Calculated properties

AgAl5Ni2 (Imm2, orthorhombic) was studied in LDA, where its density of states N(E) averaged over approximately EF ± 0.2 eV equals 0.426 states/eV per atom.
Within LDA, CeV2 (P6/mmm, hexagonal) is found to have a density of states N(E) averaged over approximately EF ± 0.2 eV of 1.787 states/eV per atom and a mean Fermi speed of 2.371 10⁵ m/s.
Within HSE03, CuIr3Pt4 (P4/mmm, tetragonal) is found to have a density of states N(E) averaged over approximately EF ± 0.2 eV of 0.947 states/eV per atom.
Within r2SCAN+rVV10, In2Ir2MgNiTi3 (Amm2, orthorhombic) is found to have a density of states N(E) averaged over approximately EF ± 0.2 eV of 0.446 states/eV per atom.
Within PBEsol, Cu2NiSn4 (R-3m, rhombohedral) (-4.5% equibiaxial strain in (0001)) is found to have a density of states N(E) averaged over approximately EF ± 0.2 eV of 0.415 states/eV per atom, a strain energy per atom of 40.03 meV atom⁻¹ and an average in-plane normal stress (+ tensile, − compressive) of -6.909 GPa.
Within BLYP+SOC, Sc5Co4Sb (P4/mmm) is found to have a density of states N(E) averaged over approximately EF ± 0.2 eV of 0.496 states/eV per atom, a largest on-site spin moment of 0.392 μB and a largest single-atom μ_orb (magnitude) of 0.022 μB.
Lu4ZrAg5 (P4/mmm) (+1.8% shear strain between [001] and [110]) was studied in r2SCAN+SOC, where its density of states N(E) averaged over approximately EF ± 0.2 eV equals 0.755 states/eV per atom.
Within HSE06, Au3Cu4In2 (C2/m) (on the lattice of Au3Ag4In2) is found to have a density of states N(E) averaged over approximately EF ± 0.2 eV of 0.276 states/eV per atom.
Cu2GePY (I4mm, tetragonal) was studied in LDA (VWN), where its density of states N(E) averaged over approximately EF ± 0.2 eV equals 0.451 states/eV per atom.
Ir2Mo5Ti (P-4m2, tetragonal) was studied in LDA, where its density of states N(E) averaged over approximately EF ± 0.2 eV equals 1.035 states/eV per atom.
Ta5Pd (P4/mmm) was studied in PBEsol, where its density of states N(E) averaged over approximately EF ± 0.2 eV equals 0.974 states/eV per atom.
ScPtAuCu (Pmmm) (+2.25% biaxial strain in the (001) plane, other dimensions held) was studied in r2SCAN, where its density of states N(E) averaged over approximately EF ± 0.2 eV equals 0.647 states/eV per atom, its mean Fermi speed equals 4.170 10⁵ m/s, its strain energy per atom equals 15.48 meV atom⁻¹ and its average in-plane normal stress (+ tensile, − compressive) equals 6.834 GPa.
Pt4Sc5Si (P4/mmm, tetragonal) was studied in r2SCAN (remark: doubtful), where its density of states N(E) averaged over approximately EF ± 0.2 eV equals 0.467 states/eV per atom.
Ag8Au (I4/mmm, tetragonal) (+0.5% equibiaxial strain in (001)) was studied in r2SCAN, where its density of states N(E) averaged over approximately EF ± 0.2 eV equals 0.260 states/eV per atom, its strain energy per atom equals 0.142 meV atom⁻¹ and its average in-plane normal stress (+ tensile, − compressive) equals 0.409 GPa.
MoAl2 (P6422) was studied in rev-vdW-DF2, where its density of states N(E) averaged over approximately EF ± 0.2 eV equals 0.775 states/eV per atom.
Within HSE06, NbS6SnZr (P3m1, trigonal) is found to have a density of states N(E) averaged over approximately EF ± 0.2 eV of 0.181 states/eV per atom.
Within LDA, Pd3PtY2 (R-3m, rhombohedral) is found to have a density of states N(E) averaged over approximately EF ± 0.2 eV of 0.527 states/eV per atom.
Within r2SCAN, La2Mo2Al2C (C2/m) (on the lattice of La2Fe2Al2C) is found to have a density of states N(E) averaged over approximately EF ± 0.2 eV of 0.802 states/eV per atom.
CoPdRuV (Pmmm, orthorhombic) was studied in AM05, where its density of states N(E) averaged over approximately EF ± 0.2 eV equals 0.873 states/eV per atom and its mean Fermi speed equals 3.215 10⁵ m/s.
Within PBEsol, HgSeSn4Te4 (I4mm, tetragonal) ([110]–[001] shear strain: +4.5%) is found to have a density of states N(E) averaged over approximately EF ± 0.2 eV of 0.292 states/eV per atom, a strain energy per atom of 0.238 meV atom⁻¹ and a shear component of the stress tensor of 0.254 GPa.
Hf2Nb3MoC4 (P3m1) was studied in rMS-RPBEl (remark: doubtful: the average over energy may be far from the value at the Fermi level itself, and can even change the other way), where its density of states N(E) averaged over approximately EF ± 0.2 eV equals 0.709 states/eV per atom.
Within BEEF-vdW, BiVSe4 (C2/m) (on the lattice of BiTaSe4) is found to have a density of states N(E) averaged over approximately EF ± 0.2 eV of 0.735 states/eV per atom, a near-EF spin polarization of 50.58 % and a largest on-site spin moment of 0.879 μB.
La2Mg2NSb2 (I4/mmm, tetragonal) was studied in r2SCAN-L, where its density of states N(E) averaged over approximately EF ± 0.2 eV equals 0.352 states/eV per atom.
Within WC, an ultrathin sheet of nickel(II) oxide (NiO) (lattice parameters set to SnO values) (remark: doubtful) is found to have a density of states N(E) averaged over approximately EF ± 0.2 eV of 0.692 states/eV per atom, a near-EF spin polarization of -38.59 % and a largest on-site spin moment of 0.859 μB.